Simulation summary

- Fe5Pd7 [C2/m], (100) surface, 19.8 Å film: r²SCAN+rVV10 work function Φ 4.36 eV
- Ag3Sn [Imm2], (100) surface, 7.8 Å film: HSE06 calculated band gap 0.00 eV; vs lab value: bulk Ag3Sn (Pmmn): band gap = 0 eV (a metal, no gap)